## CoNiSi4 (space group R-3m)
DFT (r2SCAN) results
net magnetic moment μ: 0.00 Bohr magnetons per atom

## rhombohedral Ni3Se2 (10-11)/cubic BaSnO3 (100) interface, fit 3
r2SCAN+rVV10 results
closest atomic contact across the interface: 2.01 angstrom
interface dipole (ID): 0.0221 eV

## F-43m ZnS(110) on Immm Rb2PtS2(001)
r2SCAN+rVV10 with HSE06 band edges results
valence band offset Ev(ZnS) − Ev(Rb2PtS2): -3.14 eV
conduction band offset Ec(ZnS) − Ec(Rb2PtS2): -2.15 eV

## Ca3MgHf2Zr2O12 (space group P4_2/n)
DFT (r2SCAN) results
epitaxial strain on germanium (001) at the optimal symmetry-conserving lattice match: 0.7 %
MCIA on the germanium (001) substrate for mismatch up to 2%: 64 Å²
lattice mismatch strain with Ge(001) for the best simple match that retains symmetry: 0.7 %
in-plane strain for the best simple epitaxial match to the germanium (001) substrate: 0.7 %

## cubic NaCl (100)/trigonal La2O2S (01-11) interface
r2SCAN+rVV10 results
ideal work of separation: 0.634 J m⁻²
closest atomic contact across the interface: 2.34 angstrom
interface dipole (ID): -0.0372 eV

## hexagonal NiAs (10-10)/hexagonal AlN (11-20) interface
r2SCAN+rVV10 results
remark: this method failed a lab check: work of separation
ideal work of separation: 0.988 J m⁻²

## a-ZrO2/Ir3Al interface
r2SCAN with HSE06 band edges results
remark: a learned potential made the glass; doubtful
p-type SBH: 3.38 eV

## cubic TiN (100)/cubic BaF2 (110) interface
r2SCAN+rVV10 results
remark: this method failed a lab check: work of separation
ideal work of separation: 0.588 J m⁻²

## YHfZr7Al3 (space group P2_1/m)
DFT (r2SCAN) results
volume: 21.5 A^3/atom

## interface of InAs with In0.0625Al0.5625Ga0.375As0.375Sb0.625 (substrate: InP(001))
HSE06+SOC results
conduction band offset Ec(In0.0625Al0.5625Ga0.375As0.375Sb0.625) − Ec(InAs): 1.21 eV
valence band offset Ev(InAs) − Ev(In0.0625Al0.5625Ga0.375As0.375Sb0.625): -0.181 eV
computed Eg(InAs): 0.319 eV
computed Eg(In0.0625Al0.5625Ga0.375As0.375Sb0.625): 1.34 eV

## orthorhombic FeAl3Si2 (001)/cubic BaSnO3 (110) interface, fit 2
r2SCAN+rVV10 results
remark: this method failed a lab check: work of separation
ideal work of separation: 2.95 J m⁻²

## R-3c AlF3(01-12) on P3121 BeF2(10-10)
r2SCAN+rVV10 with HSE06 band edges results
valence band offset Ev(AlF3) − Ev(BeF2): 0.160 eV
conduction band offset Ec(AlF3) − Ec(BeF2): -0.159 eV